DFT results

Formula & Space group & System & Method & Result \\
\hline
RbCa2Cl5 & Immm & - & PET-OMAD-S (machine-learned potential) & softest optical mode frequency at q = 0 (negative if unstable) 41.23 cm-1 \\
In2GaF5 & I4mm & +1% uniaxial strain along [110] & GW (G0W0@r2SCAN) & calculated band gap 4.8 eV \\
Ta$_{7}$Pt & I4/mmm & -1.5% axial strain in the [100] direction & LDA (VWN) & mean density of states in a window of roughly ±0.2 eV centred on E$_{F}$ 0.701 states/eV per atom \\
Ga5AlP4Sb2 & Pmm2 & +1.5% biaxial strain in the (001) plane & DFT (r2SCAN) & V/N 23 Å³ per atom \\
BaSr$_{2}$CaSe$_{4}$ & P2/m & - & PET-MAD-S 1.6+D3(BJ) (machine-learned potential) & ΔE$_{f}$ -2.4 eV per atom \\
Pb$_{2}$Ge$_{7}$Si$_{3}$ & P3m1 & - & r2SCAN+rVV10 & ΔE$_{f}$ 0.2 eV per atom \\
MgSn$_{2}$O$_{5}$ & Cmcm & - & DFT (r2SCAN) & softest optical mode frequency at q = 0 (negative if unstable) 87.69 cm-1; mean κ$_{lat}$ (T = 300 K) 10.79 W/(m·K); mean phonon thermal conductivity κ$_{ph}$ at 300 K, excluding phonon-isotope scattering 10.91 W/(m·K) \\
LaCoC2 & Amm2 & - & DFT (r2SCAN) & V/N 14 Å³ per atom \\